1. hcp Ho [P6$_3$/mmc, No. 194]: BEEF-vdW c$_{33}$ 90.5 GPa, c$_{44}$ 27.5 GPa, c$_{66}$ 27.9 GPa; vs expt.: C33 81.1 GPa (hcp, 300 K), C44 26.1 GPa (hcp, 300 K)
2. orthorhombic Fe$_2$CuS$_3$: rVV10 c$_{33}$ 99.1 GPa, c$_{44}$ 25.1 GPa, c$_{66}$ 17.0 GPa